First-principles data

- Hf$_{3}$S$_{4}$Te$_{2}$ (P3m1, no. 156): r2SCAN+D3(BJ) atomic volume 25 Å³/atom
- Fe2C (I4/mcm): PET-OMat-S (machine-learned potential) atomic volume 9 Å³/atom
- NiAs-type ScTe (P63/mmc), -0.5% biaxial strain in the (10-10) plane: DFT-r2SCAN atomic volume 26 Å³/atom
- Mg2PdGaO6 (R3): SG4 atomic volume 10 Å³/atom